First-principles data

HSE06+D3 gives triclinic C26H26O2N10S14 (P-1) a ΔHf of 0.0 eV/atom.

r2SCAN meta-GGA predicts that tetragonal Y3B (I4/mmm) has a ΔHf of 0.0 eV/atom.

r2SCAN meta-GGA gives orthorhombic AlGa2Mn2Si (Pmm2) a ΔHf of -0.1 eV/atom.

r²SCAN+rVV10 gives cubic Ga6AgAs9 (F-43m) a ΔHf of -0.2 eV/atom.

r2SCAN meta-GGA predicts that monoclinic In3B4 (C2/m) has a ΔHf of 0.1 eV/atom.

r2SCAN meta-GGA predicts that tetragonal Ni6TiGe (P4/mmm) has a ΔHf of -0.4 eV/atom.

HSE06 hybrid DFT gives wurtzite ZnSe (P63mc) a ΔHf of -0.9 eV/atom. When ZnSe (stilleite, F-43m) is measured, the formation enthalpy is -39.1 kcal/mol (298 K).

r2SCAN meta-GGA gives orthorhombic CaLi5F7 (Cmcm) a ΔHf of -3.4 eV/atom.